Task: estimate the r2SCAN+rVV10 result for BSeF (P3m1) (remark: doubtful).
Answer: hole effective mass (harmonic mean over directions) 0.329 mₑ

Task: estimate the PBEsol+D3(BJ) result for CaZnAsF (P4/nmm) (remark: doubtful).
Answer: hole effective mass (harmonic mean over directions) 0.333 mₑ